Calculated properties

Crystal, Theory, Remark, Activation barrier from reactants adsorbed at infinite separation [eV]
Langmuir–Hinshelwood step cyclo[CCH2CH2CH(O)CHCH2CH2CH](a) + O(a) → cyclo[CCH(O)CH2CH2CCHCH2CH2](a) + OH(a) over Ru(0001), RPBE//rev-vdW-DF2, -, 1.45
reaction step from N(CH3)2* and H2O* to HN(CH3)2* and OH* on the Mo(110) facet, optB88-vdW//rev-vdW-DF2, the same calculation in rev-vdW-DF2 missed its lab check, 0.41